Calculated properties

scalar-relativistic r²SCAN gives a two-atom system of uncharged Fe and Cd in free space (b = 0 trajectory on the lowest electronic state found, as a function of relative translational energy) (remark: not checked against measurements) a distance of closest approach (at 1000 eV) of 0.608 Å and a distance of closest approach (at 3000 eV) of 0.4332 Å.
RPBE gives hcp-Ru STGB (11-23)[1-100] with H solute (solute coverage of one atom per 0.83 nm²) (remark: only its sign in r2SCAN was checked against measurements) a Rice-Wang change in the work of separation per solute atom (negative if embrittling) (solute at its most stable site on either fracture surface) of -0.73 eV.
HISS predicts that the N_O defect in amorphous InGaZnO4 with a low mass density of 5.24 g cm⁻³ (O site, originally CN = 3 with r(O–Ga) = 1.81, 1.85 Å and r(O–Zn) = 2.01 Å) (remark: a learned potential made the glass; not checked against measurements, and a related check on crystals missed; a single hole may be bound too weakly; one site in one model; may include the glass's own relaxation; includes a lasting rearrangement of the glass) has an effective correlation energy U of 1.06 eV.
PBEsol predicts that randomly placed Pt atoms on Si sites in platinum silicide [Pnma] (24% of Si sites, equivalent to 12.0 per 100 total lattice sites) (remark: the perfect host distorts too; the lattice partly rebuilt itself on relaxing; a cell changed shape, which a film might not allow) has a density of states at the Fermi level of 0.38 states/(eV atom).
PBEsol ΔSCF on HSE06 geometries predicts that a Si atom (bonded to 3 C at 1.89 to 1.90 Å and 1 Si at 2.45 Å; 1.5 Å from the defect's centre; 0.7 Å into the 4H-SiC from the interface at the Si face (0001) of 4H-SiC) at an O vacancy (charge 0; 0.9 Å into the amorphous SiO2 from the interface at the Si face (0001) of 4H-SiC) in a stack of SiO2/4H-SiC structure (polar faces) after nitridation (remark: atoms' shifts narrowly missed their lab check; one small model of the interface; the frozen core made Si's shifts 12% too large in test molecules) has a core-level Si 2p binding-energy shift (relative to the same atom without the defect) of -0.55 eV, an initial-state part of the Si 2p shift (relative to the same atom without the defect) of -0.18 eV and a final-state (screening) part of the Si 2p shift (relative to the same atom without the defect) of -0.37 eV.
PBEsol ΔSCF on r²SCAN+rVV10 geometries gives an Al atom (bonded to 3 Cl, and to 2 Mo of the surface) of intact adsorbed AlCl3 on clean Mo(110) surface (surface coverage 0.89 nm⁻²) (remark: its lab check passed, but had no case like this; its calibration, in a metal, may not carry over; at best metastable, as a reacted form is lower) a core-level Al 2p3/2 binding energy (from the Fermi level, calibrated to one measured line) of 73.60 eV.
r²SCAN+rVV10//rev-vdW-DF2 gives Ru(chd) adsorbed on Ru/Si-terminated CsCl-type RuSi(110) (chd: 1,3-cyclohexadiene) (remark: the same calculation in rev-vdW-DF2 missed its lab check) a formation energy (against Ru(s), CH4(g) and H2(g)) of 6.43 eV.
LDA predicts that a 4-layer stack of MoSe2 in AbA BcB CbC BaB stacking (sites lettered from the bottom, anions in capitals) (remark: not checked against measurements) has a mean electrostatic potential at layer 2's atoms minus layer 1's (from the bottom) of -52.2 mV, a mean electrostatic potential at layer 3's atoms minus layer 2's (from the bottom) of -3.5 mV and a mean electrostatic potential at layer 4's atoms minus layer 3's (from the bottom) of -79.0 mV.
DD-RSH-CAM predicts that Be replacing Y in cubic yttrium oxide [Ia-3] (8a site, CN = 6 (O), d_avg = 2.28 Å) (remark: this charge state isn't settled) has a distance from the Be atom to its nearest neighbour, O (charge -1) of 1.59 Å and a displacement of the Be atom from the lattice site (charge -1) of 1.10 Å.
HSE06-D3(BJ)//r²SCAN+rVV10 predicts that the ligand transfer O* + Hacac → O-H* + acac*, which hands acac to a top Al atom (originally bonded to 3 O) on clean α-Al2O3(0001) surface (cell area 1.37 nm²) (remark: not checked against measurements) has an adsorption energy before reaction (negative if bound) of -2.15 eV and a reaction energy (from the separated reactants to the product) of -3.12 eV.
ωB97M-V/C-PCM//B3LYP-D4 predicts that the splitting of the B–O bond of BF2-OSi(OH)3 (a molecular model of borosilicate glass) on reaction with H3PO4 in water (associative pathway, 3 additional explicit waters, etchant concentration 1 mol/L) (remark: this method missed its lab check; rough, as its top isn't a saddle) has a Gibbs energy barrier at 25 °C (largest rise from the reactants or any minimum reached first) of 77.3 kJ/mol and a log10 of the Eyring rate per bond in s⁻¹ (25 °C, 1 mol/L of etchant) of -0.8.
r²SCAN+rVV10 predicts that an unsupported (011) nanosheet comprising 8 cationic layers of m-ZrO2 (P21/c) (double-sided NH3 adsorption, 3 per side per 38 Å² cell) (remark: not checked against measurements) has a mean bond length of OH bound to 2 cations (at the surface) of 2.21 Å and a mean Bader charge of OH bound to 2 cations (at the surface) of -0.71 e.